HSE gives the N–N complex (N_i–N_i) in 4H-SiC (4H polytype, charge +1, spin 1/2, about C1 symmetry, nucleus: C with 4 Si at 1.79 to 1.91 Å, 2.79 Å from the atom with the most spin) (remark: this charge is never the stable one) a carbon-13 contact hyperfine coupling of 20.6 MHz, a dipolar part of the ¹³C hyperfine interaction, (A∥ − A_iso)/2 of 3.52 MHz, a spin density integrated over the atom's Voronoi cell of 0.031 electrons, a spin-up minus spin-down s occupation in the atom's PAW sphere of 0.003 electrons and a net p-electron spin within the atom's projector augmented-wave sphere of 0.018 electrons.
HSE predicts that a divacancy (V2) (V_C–V_C) in diamond (C) (charge 0, spin 1, about C2 symmetry, nucleus: C with 3 C at 1.49 to 1.51 Å, with the most spin, mean of 2 alike) (remark: the ground state is unsure; may be spin-contaminated) has a carbon-13 contact hyperfine coupling of 109 MHz, a dipolar part of the ¹³C hyperfine interaction, (A∥ − A_iso)/2 of 30.5 MHz, a spin density integrated over the atom's Voronoi cell of 0.590 electrons, a spin-up minus spin-down s occupation in the atom's PAW sphere of 0.041 electrons and a net p-electron spin within the atom's projector augmented-wave sphere of 0.338 electrons.